Calculated properties

We ran HSE on polar orthorhombic Hf0.5Zr0.5O2 with both Ge substitution (3.12% of cation sites) and uncompensated O-site vacancies (1.56% of O sites) (σ = 0, single SQS configuration, Zr16Hf15GeO63) (remark: not checked against measurements) and found that its mean static relative permittivity at constant strain is 23.1, its average high-frequency dielectric constant ε∞ is 4.58, its clamped static relative permittivity along a (long axis) is 20.9, its static dielectric constant along b at fixed strain is 24.2 and its εcc(0) at fixed strain, c being the polar axis is 24.3.
We ran GGA-PBEsol on SrHfO3 (perovskite, 8 f.u. cell, 6 Ca in place of Sr) (single quasirandom supercell, lattice fixed at its zero-stress parameters, P21/m phase, a ≤ b ≤ c in pseudocubic notation, single-domain state at 0 K) (remark: the same calculation in r2SCAN+rVV10 missed its lab check) and found that its isotropic average of the static dielectric tensor is 30.3, its static k-value in the a direction is 37.8, its b-axis static dielectric constant is 28.4 and its static k value in the c direction is 24.8.
When rutile-structured TiO2 with Mg-for-Ti and F-for-O substitutions (1 and 2, respectively, per 8-f.u. supercell) (lowest arrangement found, stress-free, space group C2/m, the ideal rutile cell's axes a ≤ b, single domain at 0 K and fixed strain) is calculated with GGA-PBEsol (remark: the same calculation in r2SCAN+rVV10 missed its lab check; a very soft mode makes the permittivity uncertain along one axis; functionals disagree over twofold along one direction; undoped rutile TiO2 comes out much too soft), the isotropic average of the static dielectric tensor is 222, the static k-value in the a direction is 275, the b-axis static dielectric constant is 275 and the static k value in the c direction is 117.
We ran GGA-PBEsol on ZrO2 (polar orthorhombic Pca2₁) doped with Sr on 3.12% of the cation sublattice and charge-balanced by vacancies on 1.56% of O sites ((001) film, -2% biaxial strain, one Zr31SrO63 SQS) (remark: not checked against measurements) and found that its mean static relative permittivity at constant strain is 24.8, its out-of-plane static relative permittivity of the film, strain-clamped is 27.7, its average high-frequency dielectric constant ε∞ is 5.46, its clamped static relative permittivity along a (long axis) is 21.3, its static dielectric constant along b at fixed strain is 25.4 and its εcc(0) at fixed strain, c being the polar axis is 27.7.
We ran LDA on a rutile-type TiO2–GeO2 superlattice with (100) interfaces (2 and 2 cation planes in turn, stress-free, space group Pmn21, the ideal rutile cell's axes, single domain at 0 K and fixed strain) (remark: the same calculation in r2SCAN+rVV10 missed its lab check; undoped rutile TiO2 comes out much too soft) and found that its isotropic average of the static dielectric tensor is 50.3, its out-of-plane static relative permittivity is 25.3, its static k-value in the a direction is 25.3, its b-axis static dielectric constant is 30.7 and its static k value in the c direction is 94.9.
We ran GGA-PBEsol on Sc-doped monoclinic ZrO2 (P21/c) with Sc on 6.25% of cation sites and charge-compensating vacancies on 1.56% of O sites (epitaxially strained to the (111) plane of the polar phase at -1% biaxial strain, in its own lowest-energy orientation, single Zr30Sc2O63 SQS) (remark: not checked against measurements; the monoclinic phase is strongly distorted) and found that its mean static relative permittivity at constant strain is 24.8, its static relative permittivity perpendicular to the film, strain fixed, long axis ~55° and twofold axis ~55° from the normal, normal in its acute angle is 22.9, its average high-frequency dielectric constant ε∞ is 5.25, its lowest principal clamped static permittivity ε^S is 18.2, its second-largest principal static permittivity at constant strain is 24.0 and its largest principal static relative permittivity ε^S is 32.2.
When the rock-salt polymorph of MgO ((111) film biaxially strained by +2%, R-3m structure, pseudo-cubic cell with a ≤ b ≤ c, single domain, clamped at constant strain, 0 K) is calculated with LDA (remark: not checked against measurements; r2SCAN+rVV10 misses the rise in permittivity seen in real (Be,Mg)O films), the isotropic average of the static dielectric tensor is 10.4, the static out-of-plane permittivity is 10.4, the static k-value in the a direction is 10.4, the b-axis static dielectric constant is 10.4 and the static k value in the c direction is 10.4.
We ran r²SCAN on polar orthorhombic HfO2 (space group Pca2_1) with 6.25% of the cations replaced by Sc and 3.12% of the anions replaced by F (σ = 0, single SQS configuration, Hf30Sc2O62F2) and found that its mean static relative permittivity at constant strain is 21.1, its clamped static relative permittivity along a (long axis) is 18.8, its static dielectric constant along b at fixed strain is 22.6 and its εcc(0) at fixed strain, c being the polar axis is 22.0.
We ran GGA-PBEsol on rutile-type TiO2 with 1 Ge substituted for Ti per 8 formula units ((110) film clamped to the lattice of SnO2, space group P1, the ideal rutile cell's axes a ≤ b, single domain at 0 K and fixed strain) (remark: the same calculation in r2SCAN+rVV10 missed its lab check; for one orientation of the dopants; the cell is polar, so this may be a frozen ferroelectric's response; undoped rutile TiO2 comes out much too soft) and found that its isotropic average of the static dielectric tensor is 90.6, its static out-of-plane permittivity is 62.2, its static k-value in the a direction is 69.1, its b-axis static dielectric constant is 56.8 and its static k value in the c direction is 146.
We ran r2SCAN+rVV10 on polar orthorhombic (Pca21) HfO2 with Ti on 12.5% of the cation sites ((001) film at 0% biaxial strain, one quasi-random Hf28Ti4O64 cell) (remark: not checked against measurements) and found that its mean static relative permittivity at constant strain is 25.4, its out-of-plane static relative permittivity of the film, strain-clamped is 26.6, its average high-frequency dielectric constant ε∞ is 5.01, its clamped static relative permittivity along a (long axis) is 21.8, its static dielectric constant along b at fixed strain is 27.6 and its εcc(0) at fixed strain, c being the polar axis is 26.6.
We ran HSE on tetragonal (P42/nmc) HfO2 with Si on 6.25% of the cation sites, with the dopants filling adjacent cation planes in turn, normal to the polar phase's c axis (stress-free, Hf30Si2O64 cell) (remark: the same calculation in r2SCAN+rVV10 missed its lab check; the tetragonal cell is distorted, and is tetragonal only on average; the cell is held, and may deform if free; linear only in small fields) and found that its mean static relative permittivity at constant strain is 33.2, its lowest principal clamped static permittivity ε^S is 19.9, its second-largest principal static permittivity at constant strain is 34.4 and its largest principal static relative permittivity ε^S is 45.2.
We ran GGA-PBEsol on tetragonal (P42/nmc) ZrO2 with Lu on 6.25% of the cation sites and compensating vacancies on 1.56% of the O sites (stress-free, one quasi-random Zr30Lu2O63 cell) (remark: the same calculation in r2SCAN+rVV10 missed its lab check) and found that its mean static relative permittivity at constant strain is 43.6, its lowest principal clamped static permittivity ε^S is 22.0, its second-largest principal static permittivity at constant strain is 53.8 and its largest principal static relative permittivity ε^S is 55.0.